[r2SCAN meta-GGA] Ba2SrWO6 [C2/m]: absolute value of the nuclear quadrupole coupling constant of strontium = 19.3 MHz, highest nuclear quadrupole resonance frequency of strontium = 3.13 MHz, V_zz at the W nucleus = 1.71 ×10²¹ V/m², (V_xx − V_yy)/V_zz at the W site = 0.86
[r2SCAN meta-GGA] Rb2NbF7 [C2/c]: absolute value of the nuclear quadrupole coupling constant of niobium = 57.0 MHz, highest nuclear quadrupole resonance frequency of niobium = 8.70 MHz
[r2SCAN meta-GGA] Zr3Pd2PtIn3 [P-62m]: absolute value of the nuclear quadrupole coupling constant of palladium = 144 MHz, highest nuclear quadrupole resonance frequency of palladium = 43.1 MHz, V_zz at the In nucleus = 6.79 ×10²¹ V/m², (V_xx − V_yy)/V_zz at the In site = 0.76, absolute value of the nuclear quadrupole coupling constant of indium = 127 MHz, highest nuclear quadrupole resonance frequency of indium = 20.1 MHz
[r2SCAN meta-GGA] Mg2PdCuGe2 [Ibam]: absolute value of the nuclear quadrupole coupling constant of palladium = 40.2 MHz, highest nuclear quadrupole resonance frequency of palladium = 11.9 MHz, V_zz at the Cu nucleus = -1.52 ×10²¹ V/m², (V_xx − V_yy)/V_zz at the Cu site = 0.15, absolute value of the nuclear quadrupole coupling constant of copper = 8.08 MHz, highest nuclear quadrupole resonance frequency of copper = 4.06 MHz
[r2SCAN meta-GGA] Hf2NiSi2 [P4/mbm]: absolute value of the nuclear quadrupole coupling constant of nickel = 10.7 MHz, highest nuclear quadrupole resonance frequency of nickel = 5.33 MHz, V_zz at the Si nucleus = -1.94 ×10²¹ V/m², (V_xx − V_yy)/V_zz at the Si site = 0.36
[r2SCAN+U] Sr2MnNbO6 [C2/m]: absolute value of the nuclear quadrupole coupling constant of manganese = 31.3 MHz, highest nuclear quadrupole resonance frequency of manganese = 9.39 MHz, V_zz at the Nb nucleus = -7.94 ×10²¹ V/m², (V_xx − V_yy)/V_zz at the Nb site = 0.02, absolute value of the nuclear quadrupole coupling constant of niobium = 61.5 MHz, highest nuclear quadrupole resonance frequency of niobium = 10.2 MHz
[r2SCAN meta-GGA] RbBa2IO6 [R-3]: absolute value of the nuclear quadrupole coupling constant of barium = 39.2 MHz, highest nuclear quadrupole resonance frequency of barium = 19.6 MHz, V_zz at the I nucleus = -0.123 ×10²¹ V/m², (V_xx − V_yy)/V_zz at the I site = 0.00, absolute value of the nuclear quadrupole coupling constant of iodine = 2.05 MHz, highest nuclear quadrupole resonance frequency of iodine = 0.615 MHz
[r2SCAN meta-GGA] La5Ni2Ge [I4/mcm]: absolute value of the nuclear quadrupole coupling constant of germanium = 15.4 MHz, highest nuclear quadrupole resonance frequency of germanium = 2.56 MHz
[r2SCAN meta-GGA] Zr3Pd3Zn2 [P63/mcm]: absolute value of the nuclear quadrupole coupling constant of palladium = 39.1 MHz, highest nuclear quadrupole resonance frequency of palladium = 10.8 MHz, V_zz at the Zn nucleus = 0.93 ×10²¹ V/m², (V_xx − V_yy)/V_zz at the Zn site = 0.00, absolute value of the nuclear quadrupole coupling constant of zinc = 2.74 MHz, highest nuclear quadrupole resonance frequency of zinc = 0.821 MHz
[r2SCAN meta-GGA] Th2ScB6C3 [P6/mmm]: absolute value of the nuclear quadrupole coupling constant of scandium = 0.692 MHz, highest nuclear quadrupole resonance frequency of scandium = 0.148 MHz, V_zz at the B nucleus = 1.14 ×10²¹ V/m², (V_xx − V_yy)/V_zz at the B site = 0.41, absolute value of the nuclear quadrupole coupling constant of boron = 1.12 MHz, highest nuclear quadrupole resonance frequency of boron = 0.577 MHz
[r2SCAN meta-GGA] MnTiN2 [Pnma]: absolute value of the nuclear quadrupole coupling constant of titanium = 10.8 MHz, highest nuclear quadrupole resonance frequency of titanium = 2.13 MHz
[r2SCAN meta-GGA] ZnCrN2 [Pna21]: absolute value of the nuclear quadrupole coupling constant of chromium = 4.68 MHz, highest nuclear quadrupole resonance frequency of chromium = 2.51 MHz
[r2SCAN+U+rVV10] Mn2IBr3 [P-3m1]: absolute value of the nuclear quadrupole coupling constant of bromine = 32.9 MHz, highest nuclear quadrupole resonance frequency of bromine = 17.1 MHz
[r2SCAN+U] LiMnVF6 [P42nm]: absolute value of the nuclear quadrupole coupling constant of manganese = 20.1 MHz, highest nuclear quadrupole resonance frequency of manganese = 5.95 MHz, V_zz at the V nucleus = -9.17 ×10²¹ V/m², (V_xx − V_yy)/V_zz at the V site = 0.16, absolute value of the nuclear quadrupole coupling constant of vanadium = 11.5 MHz, highest nuclear quadrupole resonance frequency of vanadium = 2.46 MHz
[r2SCAN meta-GGA] La2Al3Ge [R-3m]: absolute value of the nuclear quadrupole coupling constant of aluminum = 7.79 MHz, highest nuclear quadrupole resonance frequency of aluminum = 2.14 MHz, V_zz at the Ge nucleus = 6.34 ×10²¹ V/m², (V_xx − V_yy)/V_zz at the Ge site = 0.00, absolute value of the nuclear quadrupole coupling constant of germanium = 30.1 MHz, highest nuclear quadrupole resonance frequency of germanium = 5.01 MHz
[r2SCAN meta-GGA] BaPt4B [Pnma]: absolute value of the nuclear quadrupole coupling constant of boron = 0.593 MHz, highest nuclear quadrupole resonance frequency of boron = 0.313 MHz
[r2SCAN meta-GGA] Sr2Ca2P2O [I4/mmm]: absolute value of the nuclear quadrupole coupling constant of calcium = 5.86 MHz, highest nuclear quadrupole resonance frequency of calcium = 1.25 MHz, V_zz at the P nucleus = -0.92 ×10²¹ V/m², (V_xx − V_yy)/V_zz at the P site = 0.00, V_zz at the O nucleus = 2.63 ×10²¹ V/m², (V_xx − V_yy)/V_zz at the O site = 0.00
[r2SCAN meta-GGA] Li4CuZnGa2 [P-4m2]: absolute value of the nuclear quadrupole coupling constant of zinc = 0.498 MHz, highest nuclear quadrupole resonance frequency of zinc = 0.149 MHz, V_zz at the Ga nucleus = -0.71 ×10²¹ V/m², (V_xx − V_yy)/V_zz at the Ga site = 0.78, absolute value of the nuclear quadrupole coupling constant of gallium = 2.93 MHz, highest nuclear quadrupole resonance frequency of gallium = 1.61 MHz
[r2SCAN meta-GGA] NiPd2As2 [Ibam]: absolute value of the nuclear quadrupole coupling constant of arsenic = 29.8 MHz, highest nuclear quadrupole resonance frequency of arsenic = 15.3 MHz
[r2SCAN meta-GGA] HfTiZn2 [P4/mmm]: absolute value of the nuclear quadrupole coupling constant of titanium = 16.6 MHz, highest nuclear quadrupole resonance frequency of titanium = 3.56 MHz, V_zz at the Zn nucleus = -3.94 ×10²¹ V/m², (V_xx − V_yy)/V_zz at the Zn site = 0.27, absolute value of the nuclear quadrupole coupling constant of zinc = 11.6 MHz, highest nuclear quadrupole resonance frequency of zinc = 3.43 MHz
[r2SCAN meta-GGA] ScMoB4 [Immm]: absolute value of the nuclear quadrupole coupling constant of molybdenum = 2.90 MHz, highest nuclear quadrupole resonance frequency of molybdenum = 0.814 MHz, V_zz at the B nucleus = 0.57 ×10²¹ V/m², (V_xx − V_yy)/V_zz at the B site = 0.97, absolute value of the nuclear quadrupole coupling constant of boron = 0.562 MHz, highest nuclear quadrupole resonance frequency of boron = 0.322 MHz
[r2SCAN meta-GGA] La2Ir4GaAs3 [P-4m2]: absolute value of the nuclear quadrupole coupling constant of gallium = 23.1 MHz, highest nuclear quadrupole resonance frequency of gallium = 11.6 MHz
[r2SCAN meta-GGA] BaBe2(AsO4)2 [P-3m1]: absolute value of the nuclear quadrupole coupling constant of beryllium = 0.097 MHz, highest nuclear quadrupole resonance frequency of beryllium = 0.048 MHz, V_zz at the As nucleus = -1.11 ×10²¹ V/m², (V_xx − V_yy)/V_zz at the As site = 0.00, absolute value of the nuclear quadrupole coupling constant of arsenic = 8.34 MHz, highest nuclear quadrupole resonance frequency of arsenic = 4.17 MHz
[r2SCAN meta-GGA] ZrNbSnC [P-3m1]: absolute value of the nuclear quadrupole coupling constant of niobium = 6.65 MHz, highest nuclear quadrupole resonance frequency of niobium = 1.11 MHz, V_zz at the Sn nucleus = -28.0 ×10²¹ V/m², (V_xx − V_yy)/V_zz at the Sn site = 0.00
[r2SCAN+rVV10] KAg3TiS4 [P-43m]: absolute value of the nuclear quadrupole coupling constant of sulfur = 7.09 MHz, highest nuclear quadrupole resonance frequency of sulfur = 3.55 MHz
[r2SCAN meta-GGA] La2Au3ZnSi4 [P-4m2]: absolute value of the nuclear quadrupole coupling constant of zinc = 12.4 MHz, highest nuclear quadrupole resonance frequency of zinc = 3.71 MHz
[r2SCAN meta-GGA] RuO2 [Pbcn]: absolute value of the nuclear quadrupole coupling constant of oxygen = 2.85 MHz, highest nuclear quadrupole resonance frequency of oxygen = 0.802 MHz
[r2SCAN+U] MgZnMn2O6 [R3]: absolute value of the nuclear quadrupole coupling constant of zinc = 9.62 MHz, highest nuclear quadrupole resonance frequency of zinc = 2.89 MHz
[r2SCAN meta-GGA] CaIn2F8 [C2/m]: absolute value of the nuclear quadrupole coupling constant of indium = 88.7 MHz, highest nuclear quadrupole resonance frequency of indium = 14.8 MHz
[r2SCAN meta-GGA] Mg2Rh5AuB2 [P4/mbm]: absolute value of the nuclear quadrupole coupling constant of boron = 0.601 MHz, highest nuclear quadrupole resonance frequency of boron = 0.308 MHz
[r2SCAN meta-GGA] VNiPd [Pmmn]: absolute value of the nuclear quadrupole coupling constant of nickel = 8.56 MHz, highest nuclear quadrupole resonance frequency of nickel = 4.83 MHz, V_zz at the Pd nucleus = 7.88 ×10²¹ V/m², (V_xx − V_yy)/V_zz at the Pd site = 0.30, absolute value of the nuclear quadrupole coupling constant of palladium = 126 MHz, highest nuclear quadrupole resonance frequency of palladium = 37.1 MHz
[r2SCAN+rVV10] C8H7NS [P21]: absolute value of the nuclear quadrupole coupling constant of sulfur = 42.3 MHz, highest nuclear quadrupole resonance frequency of sulfur = 23.3 MHz